First-principles data

When NiPdZn10 in Imm2 is calculated with mBEEF (remark: doubtful: it includes the strain energy of another functional's geometry), the alloy formation enthalpy from the P$\bar{6}$2m parent compounds PdZn$_5$ and NiZn$_5$ is -1.320 meV atom⁻¹.